the tetragonal BaSrTi2O6(100) [perovskite (110)]/orthorhombic PtO2(100) interface was studied in r2SCAN+rVV10, where its interface dipole equals -2.15 eV.
Within r2SCAN+rVV10, InBiSe2 (R3m, rhombohedral) is found to have a rms displacement along one axis at 0 K (Bi) of 0.038 Å, a rms displacement along one axis at 0 K (In) of 0.053 Å and a rms displacement along one axis at 0 K (Se) of 0.047 Å.
trigonal MgO2H2(0001) on a tetragonal Bi2OS2(001) substrate was studied in r2SCAN+rVV10 with HSE06 band edges, where its valence offset (film less substrate) equals -0.69 eV and its conduction offset (film less substrate) equals 5.19 eV.
Within r2SCAN, AgIr2La2 (Immm, orthorhombic) is found to have a quadrupole coupling size (Ir) of 561 MHz and a highest NQR line (Ir) of 304 MHz.
Within r2SCAN with spin–orbit coupling, Fe5Co (P-3m1) is found to have a magnetic anisotropy constant of -0.15 MJ/m³ and a magnetic anisotropy energy of -0.011 meV per magnetic atom.
Within r2SCAN with spin–orbit coupling, electrons in Ca3Ta2O8 (C2/c) (remark: The electrons are so heavy that they may hop rather than move in bands, which the calculation assumes) is found to have a highest power factor over relaxation time (300 K) of 9.3 ×10¹⁰ W/(m K² s), a highest power factor over relaxation time (600 K) of 11 ×10¹⁰ W/(m K² s) and a highest power factor over relaxation time (900 K) of 11 ×10¹⁰ W/(m K² s).
Within r2SCAN+rVV10, AlInSe3 (Cmc2_1, orthorhombic) is found to have a rms displacement at 298 K (In, a) of 0.105 Å, a rms displacement at 298 K (In, b) of 0.137 Å, a rms displacement at 298 K (In, c) of 0.111 Å, a rms displacement at 298 K (Al, a) of 0.101 Å, a rms displacement at 298 K (Al, b) of 0.130 Å and a rms displacement at 298 K (Al, c) of 0.102 Å.
TeSe3O (P1) was studied in r2SCAN with spin–orbit coupling (remark: The undoped crystal's own electrons and holes change the coefficient by 10 μV/K or more up to 10¹⁸ per cm³ at 900 K, and the second set's often at heavier doping and lower temperature too. Those values hang on the gap, and on giving electrons and holes the same relaxation time. r2SCAN usually makes a gap too narrow. HSE06 gives these bands a gap of 1.70 eV), where its undoped Seebeck coefficient (third, 600 K) equals 17 μV/K and its undoped Seebeck coefficient (third, 900 K) equals 17 μV/K.
Within r2SCAN, Ir2SrBa3O9 (C2/c, monoclinic) is found to have a sizes of spin moments (with spin-orbit coupling, Ir) of 0.20 μB.
The Mössbauer hyperfine parameters of 193Ir in Sn6Ir4Ca (I-42m, tetragonal) was studied in r2SCAN, where its quadrupole splitting (Ir) equals 1.09 mm/s, its field gradient Vzz (Ir) equals 6.37 ×10²¹ V/m² and its field gradient's asymmetry (Ir) equals 0.83.
The F(O)-F(O) complex in zircon-type ZrSiO4 was studied in HSE06 (remark: F_O–F_O(0) is lower with its parts further apart; the host may rearrange around F_O–F_O(0)), where its transition level above valence band (+2/0) equals 4.92 eV and its transition level below conduction band (+2/0) equals 1.55 eV.
Within r2SCAN with spin–orbit coupling, Zn12Pd3Mn (P4/mmm, tetragonal) is found to have an orbital moments (spins along c, Mn) of 0.015 μB and an orbital moments (spins along a, Mn) of 0.011 μB.
Within r2SCAN+rVV10 with HSE06 band edges, tetragonal Bi2O2Se(112) on a monoclinic Ba3P14(011) substrate (remark: this method missed its lab check) is found to have a conduction offset (film less substrate) of -1.45 eV.
The S(N) defect in VBa2N3 (Cmce, orthorhombic) (8f site at (0, 0.1, 0.37), most favorable growth conditions for the defect) was studied in r2SCAN with HSE06 band edges (remark: further charges may be stable), where its formation energy with Fermi level in mid gap equals 0.97 eV.
AgPt3Pd2 (P-3m1, trigonal) was studied in r2SCAN with spin–orbit coupling, where its orbital moments (spins along c, Pd) equals 0.035 μB and its orbital moments (spins along a, Pd) equals -0.007 μB.
Within r2SCAN with spin–orbit coupling, negative charge carriers (e⁻) in rhombohedral diantimony triselenide (remark: The undoped crystal's own electrons and holes change the coefficient by 10 μV/K or more up to 10¹⁸ per cm³ at 300 K, up to 10¹⁹ at 600 K and up to 10¹⁹ at 900 K, and the second set's often at heavier doping and lower temperature too. Those values, of which some even have their sign reversed, hang on the gap, and on giving electrons and holes the same relaxation time. r2SCAN usually makes a gap too narrow. HSE06 gives these bands a gap of 0.19 eV) is found to have a Seebeck coefficient at 600 K (doping 1e+18 per cm³) of -41 μV/K.